Simulation summary

## gaseous GaMe2(Me-amd), name: (N,N'-dimethylacetamidinato)dimethylgallium
B2GP-PLYP-D3(BJ)//ωB97X-D3(BJ) results
remark: not checked against measurements
vertical ionization energy: 7.78 eV
adiabatic ionization energy: 7.47 eV

## free-standing (110) slab of polar orthorhombic (Pca21) HfO2 with 8 cation layers, polar axis c, with 3 × (O added as a peroxide) on each face per 36 Å² cell
r²SCAN+rVV10 results
remark: not checked against measurements
polar displacement in the film's middle as a share of the bulk's (along the bulk's direction): 94 %
polar displacement of the cations relative to the anions in the film's middle (in-plane magnitude): 0.271 Å
polar displacement of the cations relative to the anions in the film's middle (out-of-plane magnitude): 0.002 Å

## cubic rhodium (Fm-3m, No. 225), in tension along [111], other stresses relaxed
DFT (r2SCAN) results
remark: run without spin, though a magnetic state lies lower at the highest stress; past the first instability in r2SCAN
true tensile stress (at 10% tensile strain): 32.1 GPa
true tensile stress (at 12.5% tensile strain): 35.6 GPa
true tensile stress (at 15% tensile strain): 37.8 GPa
true tensile stress (at 17.5% tensile strain): 39.1 GPa
true tensile stress (at 20% tensile strain): 39.7 GPa
true tensile stress (at 22.5% tensile strain): 39.6 GPa

## Ga-Zn-O in the amorphous phase (Ga:Zn at. ratio 1:5), O atom (bonded to 4 Zn at 1.95 to 2.00 Å), defect-free, quenched sample 2
HSE06 on r²SCAN geometries results
remark: such values missed their lab check; a learned potential made the glass; the sign means little, as η is near 1
quadrupole coupling C_Q of ¹⁷O: -1.85 MHz

## wurtzite gallium nitride, Ni_{i}, charge +1, spin 1/2, about Cs symmetry, nucleus: Ga with 4 N at 1.90 to 2.04 Å and 1 Ni at 2.38 Å, 2.38 Å from the atom with the most spin
hybrid DFT (HSE06) results
remark: the isotropic part lacks core polarization
principal ⁶⁹Ga hyperfine value (smallest in size): -7.95 MHz
principal ⁶⁹Ga hyperfine value (middle in size): -17.4 MHz
principal ⁶⁹Ga hyperfine value (largest in size): -18.4 MHz

## short-circuited Pt(111)/HfO2(111)/Pt(111) capacitor with the film in the ferroelectric Pca2_1 phase, 6 cation planes thick, fcc Pt strained to fit the film, abrupt single-domain model, polarization counted from cubic fluorite, planes counted from the interface that the polarization points away from
r²SCAN+rVV10 results
remark: not checked against measurements; an electrode reconstructed
density of states at the Fermi level in cation plane 1: 0.026 per eV per cation
density of states at the Fermi level in cation plane 2: 0.0015 per eV per cation
density of states at the Fermi level in cation plane 3: 8e-05 per eV per cation
density of states at the Fermi level in cation plane 4: 0.00015 per eV per cation
density of states at the Fermi level in cation plane 5: 0.0026 per eV per cation
density of states at the Fermi level in cation plane 6: 0.036 per eV per cation

## amorphous SiO2 with 4.1 OH per nm², reaction O-[C4H12NSi]* + Zr(NMe2)4 → O-Zr(NMe2)3* + [C4H12NSi]NMe2 (Zr(NMe2)4 = tetrakis(dimethylamido)zirconium) at a full inhibitor layer of bis(dimethylamino)dimethylsilane (bound by SiMe2(NMe2)2 + H* → SiC4H12N* + C2H7N; 2.1 per nm²), less one molecule per cell,, 1.45 nm² cell, gas at 10 Pa
transition-state theory on rev-vdW-DF2//r²SCAN+rVV10 results
remark: not checked against measurements; one patch of a glass that a learned potential made; the reference layer relaxed to a lower form; the slab has a lower form; with estimated vibrations
log10 of the net rate per site in s⁻¹, ignoring competing reactions (150 °C): -15.8
log10 of the net rate per site in s⁻¹, ignoring competing reactions (250 °C): -13.8
log10 of the net rate per site in s⁻¹, ignoring competing reactions (350 °C): -12.4

## the gas-phase dissociative electron attachment e⁻ + SiMeCl2 → SiMeCl + Cl⁻
PBE0-D3(BJ)//ωB97X-D3(BJ) results
remark: not checked against measurements
thermochemical threshold energy at 0 K: 0.01 eV

## second intermediate in the aqueous cleavage of the Si-O bond of Si(OSiH3)2(NH2)-OSiH3 (a cluster model of silicon oxynitride) by HF2⁻, 3 further explicit waters, etchant at 1 mol/L, associative path; at this point: adduct
ωB97M-V/SMD//B3LYP-D4 results
Si-O Wiberg bond order (bond to the leaving group): 0.52
intrinsic atomic orbital charge on the central Si: 1.86 e
intrinsic atomic orbital charge on the leaving O: -1.01 e

## InGaZnO4 (P2/m), Sn on Ga's site next to interstitial O, Ga and Zn ordered in rows, charge 0, spin 1/2, about C1 symmetry, nucleus: Ga with 5 O at 1.84 to 2.06 Å, 1.84 Å from the atom with the most spin
DD-PBE0 on HSE06 geometries results
remark: this charge is never the stable one; the isotropic part lacks core polarization
isotropic ⁶⁹Ga hyperfine coupling a: -65.6 MHz
axial ⁶⁹Ga hyperfine coupling b (A∥ = a + 2b): 4.90 MHz

## the gas-phase dissociative electron attachment e⁻ + CH3C≡CH → C2H + CH3⁻, parent molecule: propyne
B2GP-PLYP-D3(BJ)//ωB97X-D3(BJ) results
remark: not checked against measurements
thermochemical threshold energy at 0 K: 5.53 eV

## hydroxyl-terminated α-Al2O3(0001) at a bridging OH coverage of 15.3 nm⁻², Al atom (bonded to 3 C, and to O of the surface) of intact adsorbed AlMe3, coverage 0.73 per nm²
PBEsol ΔSCF on r²SCAN+rVV10 geometries results
remark: its lab check passed, but had no case like this; its calibration, in a metal, may not carry over
core-level Al 2p3/2 binding energy (from the vacuum level of the adsorbate-free surface, calibrated to one measured line): 76.80 eV

## gas-phase dissociation BH2(NMe3) → BH2 + NMe3
B2GP-PLYP-D3(BJ)//ωB97X-D3(BJ) results
remark: not checked against measurements
bond dissociation energy at 0 K: 1.62 eV

## bare ruthenium(0001), reaction Hf(NMe2)4 → C8H23HfN4* + H* (by C-H scission; Hf(NMe2)4 = tetrakis(dimethylamido)hafnium) at a full inhibitor layer of aniline (bound by aniline → C6H6N* + ½ H2; 1.9 per nm²), 1.57 nm² cell, gas at 10 Pa
transition-state theory on optB88-vdW//r²SCAN+rVV10 results
remark: not checked against measurements; assumes that the H is carried off; with estimated vibrations
log10 of the net rate per site in s⁻¹, ignoring competing reactions (150 °C): 3.1
log10 of the net rate per site in s⁻¹, ignoring competing reactions (250 °C): 1.2
log10 of the net rate per site in s⁻¹, ignoring competing reactions (350 °C): 0.0

## gaseous InS, name: indium monosulfide
B2GP-PLYP-D3(BJ)//ωB97X-D3(BJ) results
remark: not checked against measurements
vertical ionization energy: 8.74 eV
adiabatic ionization energy: 8.23 eV
vertical electron affinity: 2.62 eV
adiabatic electron affinity: 2.64 eV
anion vertical detachment energy: 2.64 eV

## In-Zn-O in the amorphous phase (In:Zn at. ratio 1:2), O atom (neighbours Zn at 2.02 Å (which has 4 O), In at 2.09 Å (6 O), In at 2.11 Å (4 O), Zn at 2.15 Å (5 O); 2.71 Å from the defect) at an O vacancy (charge +1; the missing O was bonded to 4 In; nearest metals In at 1.9 Å, In at 2.1 Å, In at 2.5 Å, Zn at 2.9 Å and In at 2.9 Å)
HSE06 on r²SCAN geometries results
remark: a learned potential made the glass; it may ionize in a larger cell; this form is never the stable one in HSE06
net s spin on the atom (in its PAW sphere): 0.007 electrons
net p spin on the atom (in its PAW sphere): 0.051 electrons

## freestanding ZrO2 membrane with (-101) faces and 8 cation layers, derived from the monoclinic P21/c polymorph, with 1 HCl taken up on each face per 35 Å² cell
r²SCAN on r²SCAN+rVV10 geometries results
remark: not checked against measurements; sensitive to the arrangement of H
magnitude of the difference between its faces' vacuum levels: 0.00 eV

## fluorine incorporated in place of oxygen in an amorphous In-Zn-O network (In-to-Zn ratio of 1 to 1), at an O site originally bonded to Zn at 1.95 Å, In at 2.05 Å, In at 2.11 Å, Fermi level at the conduction band minimum, against ½F2 and ½O2
HSE06 (relaxed in HSE06) results
remark: a learned potential made the glass; not checked against measurements; one site in one model; the ion has left its site, so it's more like an interstitial near a neutral vacancy
formation energy (charge -1): 0.45 eV

## a 2-atom Pd cluster on monolayer WSe2, unreacted with the surface
rev-vdW-DF2 results
remark: the same calculation in r2SCAN+rVV10 missed its lab check
energy of the heaped or upright form less the flat-lying form: 1.76 eV

## MeOH adsorbed on Si(111), with one CH3 on each top Si atom, coverage 0.87 per nm², intact
RPBE-D3//r²SCAN+rVV10 results
remark: not checked against measurements
adsorption energy (negative if bound): -0.18 eV

## trigonal ditantalum nitride (P-3m1, No. 164), (10-10) top surface, current along [-12-10], single crystal with fully diffuse surfaces
r²SCAN + a Boltzmann size-effect model results
remark: not checked against measurements; its bulk resistivity comes from a calculation that missed its lab check
square-wire resistivity at 295 K (5 nm wide): 46.5 μΩ cm
square-wire resistivity at 295 K (10 nm wide): 33.9 μΩ cm
square-wire resistivity at 295 K (20 nm wide): 27.8 μΩ cm

## bare Cu(111), reaction RuO4 → RuO3* + O* at a full inhibitor layer of HCOOH (bound by HCOOH → CHO2* + ½ H2; 6.7 per nm²), less one molecule per cell,, 1.48 nm² cell, gas at 10 Pa
transition-state theory on optB88-vdW//r²SCAN+rVV10 results
remark: not checked against measurements; from a constrained structure, not a true saddle; its electronic state is in doubt; the inhibitors move aside, over an unknown barrier; with estimated vibrations
Arrhenius activation energy of the reaction from the adsorbed state (250 °C): 1.04 eV
log10 of the rate constant of the reaction from the adsorbed state in s⁻¹ (250 °C): 3.1
log10 of the reverse rate constant in s⁻¹ (250 °C): 2.8
log10 of the forward rate per site in s⁻¹, ignoring the reverse reaction (250 °C): 3.1

## Ga-Zn-O in the amorphous phase (Ga:Zn at. ratio 5:1), O atom (bonded to 3 Ga at 1.83 to 1.92 Å), defect-free, quenched sample 1
r²SCAN with semicore states results
remark: such values missed their lab check; a learned potential made the glass
quadrupole coupling C_Q of ¹⁷O: 5.96 MHz

## Ag in place of one Si atom 3.1 Å below the Ni-terminated δ-Ni2Si(100) surface, axes b < a < c
RPBE on rescaled rev-vdW-DF2 geometries results
remark: the same calculation in rev-vdW-DF2 missed its lab check on pure metals; the clean slab may be magnetic
substitution energy (Ag taken from solid Ag, Si returned to solid Si): 2.74 eV

## bare θ-TaN(0001), ending in Ta, surface Ta atom (bonded to 6 N; 2.9 Å below the surface's top heavy atom; one of 12 alike)
PBEsol ΔSCF on r²SCAN+rVV10 geometries results
remark: its lab check passed, but had no case like this; its calibration, in a metal, may not carry over
core-level Ta 4f7/2 binding energy (from the Fermi level, calibrated to one measured line): 23.17 eV

## w-Zn0.67Mg0.33O:Sr with Sr at 4.17% of cation sites, stress-free, one quasi-random Zn30Mg16Sr2O48 cell
DFT (r2SCAN) results
remark: not checked against measurements
lattice constant a: 3.280 Å
lattice constant c: 5.195 Å

## IrI3* dissociation to IrI2* + I* at the (111) surface of iridium
rev-vdW-DF2 results
remark: this method missed its lab check
activation barrier from the adsorbed reactant: 0.22 eV

## orthorhombic hafnium palladium silicide (HfPdSi) (Pnma, No. 62), r2SCAN structure, axes b < a < c
DFT-PBEsol results
remark: its Fermi surface is small, so slight doping could change this greatly
mean Fermi velocity: 3.60 ×10⁵ m/s

## gas-phase dissociative electron attachment e⁻ + Hnacnac → CH3NHC(CH2)CHC(CH3)NCH3⁻ + H, parent molecule: N,N'-dimethyl-2,4-pentanediimine (enamine)
B2GP-PLYP-D3(BJ)//ωB97X-D3(BJ) results
remark: not checked against measurements
thermochemical threshold energy at 0 K: 2.42 eV

## capacitor at V = 0 (film: wurtzite Ga0.67Sc0.33N (0001), both electrodes: TaN (111) with N termination), 8 cation planes thick, ordered alloy with zigzag chains of the rarer cation, rock-salt TaN strained to fit the film, abrupt single-domain model
r²SCAN+rVV10 results
remark: not checked against measurements; the electrode is strained by up to 6.5%; an electrode reconstructed
out-of-plane electric field in the film (negative if it opposes the polarization): -1.8 MV/cm

## amorphous oxide with a metal composition of In:Ga:Zn = 5:1:6, O atom (bonded to 2 In and 2 Zn; 3.36 Å from the defect) at an O vacancy (charge +2; the missing O was bonded to 1 In and 3 Zn; nearest metals Zn at 1.8 Å, Zn at 2.4 Å, Zn at 2.5 Å, Zn at 2.9 Å and In at 3.2 Å)
HSE06 on r²SCAN geometries results
remark: such values missed their lab check; a learned potential made the glass
quadrupole coupling C_Q of ¹⁷O: 2.02 MHz

## amorphous In2O3, O atom (bonded to 4 In; 3.97 Å from the defect) at an O vacancy holding two H (charge 0; as two H on metals; the missing O was bonded to 4 In; nearest metals In at 1.8 Å, In at 2.4 Å, In at 2.5 Å, In at 3.1 Å and In at 3.7 Å)
DFT (r2SCAN) results
remark: such values missed their lab check; a learned potential made the glass
quadrupole coupling C_Q of ¹⁷O: 1.64 MHz
field-gradient asymmetry η: 0.04